Computed values

DFT-r2SCAN run on TaNb₃SbN₃ (Cm, #8) finished: mean distance from the Sb site to its 6 nearest neighbours = 2.954 Å
r2SCAN+rVV10 run on ordered Sb₂Te₂Se₀.₅S₀.₅ (P2/m, #10) finished: mean distance from the Sb site to its 6 nearest neighbours = 2.970 Å
rVV10 run on SbSeCl (P2₁/m, #11) finished: mean distance from the Sb site to its 6 nearest neighbours = 2.882 Å
DFT-HSE06 run on ScSbO₄ (C2/m, #12) finished: mean distance from the Sb site to its 6 nearest neighbours = 1.983 Å
DFT-r2SCAN run on SnSb₂O₆ (C2/c, #15) finished: mean distance from the Sb site to its 6 nearest neighbours = 2.007 Å
DFT-r2SCAN run on BaSbO₃ (C2/m, #12) finished: mean distance from the Sb site to its 6 nearest neighbours = 2.127 Å